Computed values

## orthorhombic CClN in Pmmn, at 1.5 GPa
HSE06+D3 results
effective mass of electrons: 0.80 m_0

## tetragonal Hf2Ni2Au in P4/mbm
HSE06 results
atomic volume: 15.9 Å³/atom

## orthorhombic HfZr2TiO8 in C222, +3% biaxial strain in the (010) plane
evGW@r2SCAN results
calculated energy band gap: 5.48 eV

## hexagonal ScRhGe in P-62m, +1.6% uniaxial strain along [11-20], other dimensions held
r2SCAN results
calculated energy band gap: 0.00 eV

## C12H30I4N2 in C2/m
HSE06 results
remark: doubtful
effective mass of electrons: 2.44 m_0

## tetragonal Rh3Co5 in I-4m2
PET-OMat-S (machine-learned potential) results
bulk modulus: 87 GPa

## hexagonal Y3Zn2In3 in P-62m
SevenNet-l3i5 (machine-learned potential) results
remark: without LO-TO splitting
highest Γ-point phonon frequency: 146 cm^-1

## triclinic C16H2Br2F10N4 in P-1
rVV10 results
calculated smallest direct gap: 1.875 eV

## rhombohedral Ta7Li6 in R-3m
PBEsol results
calculated energy band gap: 0.00 eV

## Ag2SiSe2S in Cmc21
MACE-MPA-0 (machine-learned potential) results
bulk modulus: 38 GPa

## tetragonal Ti2TaAl in P4/mmm
PBEsol results
formation enthalpy: -0.22 eV atom⁻¹

## Zn2Si2PSb2As in C2, +4.5% biaxial strain in the (001) plane
r2SCAN results
calculated energy band gap: 0.32 eV

## trigonal Hg3ZnS2Te2 in P3m1
PBEsol results
single-crystal elastic constant C44: 12.11 GPa
Hill-averaged Poisson ratio: 0.364
polycrystalline longitudinal elastic wave velocity vl: 3.132 km/s
shear sound speed (polycrystalline): 1.446 km/s
elastic Debye temperature θD: 159.3 K

## tetragonal U4Te3O4 in I4/mmm, +4.5% uniaxial strain along [001]
HSE06 results
remark: doubtful
calculated energy band gap: 0.00 eV

## monoclinic HfZrB in P2/m, -0.8% biaxial strain in the (001) plane
MACE-MPA-0 (machine-learned potential) results
energy relative to the unstrained structure: 1.962 meV/atom
mean in-plane stress (negative in compression): -2.385 GPa

## monoclinic Ta3Zr2Fe2 in C2/m, -2.4% biaxial strain in the (001) plane
PBEsol+DMFT results
largest lasting magnetic moment of any d shell in the paramagnetic regime: 0.148 μ_B
largest instantaneous d-shell moment m_inst: 1.706 μ_B
quasiparticle mass renormalization: 1.103

## NaAu3HfTe4 in P-43m, +1.2% biaxial strain in the (001) plane
PET-MAD-S 1.6+D3(BJ) (machine-learned potential) results
atomic volume: 30.4 Å³/atom

## monoclinic C28H16S2 in P21/c, at 1.5 GPa
HISS results
calculated energy band gap: 2.59 eV

## cubic UNi4Al in F-43m, +1% biaxial strain in the (001) plane
r2SCAN+rVV10 results
density of states within about 0.2 eV of the Fermi energy: 1.200 states/eV per atom
energy relative to the unstrained structure: 1.837 meV/atom
mean in-plane stress (negative in compression): 2.163 GPa

## rhombohedral HgIn4P4Te in R3m
LDA results
atomic volume: 26.5 Å³/atom

## tetragonal Mg4GaPb5 in P4/mmm
PBEsol results
density of states within about 0.2 eV of the Fermi energy: 0.431 states/eV per atom

## tetragonal MgSnSb2 in I-42d
ωB97X results
atomic volume: 34.6 Å³/atom

## hexagonal Kr in P63/mmc, +2% uniaxial strain along [1-100]
ωB97X results
calculated smallest direct gap: 12.91 eV
measured: unstrained Kr (solid, Fm-3m): band gap = 11.7 eV (from Wannier series limit, n=2 and 3 lines, optical exciton series)

## monoclinic Si4AsN3O2 in Cc, P1 order with 31% unlike pairs
mTASK results
effective mass of electrons: 2.17 m_0